First-principles data

* Ru (P63/mmc), cleavage through a sheet of Co on Ru sites in the (0001) plane, 15.79 Co per nm² or 1 per primitive cell of the plane, neutral cell, cut between atomic planes 2.13 Å apart: PBEsol on rescaled r2SCAN geometries (remark: the same calculation in r2SCAN missed its lab check) segregation energy per Co atom from the bulk to the relaxed fracture surface (negative for an embrittler) -0.21 eV, relative change in relaxed cleavage energy compared with the pristine crystal -8.9 %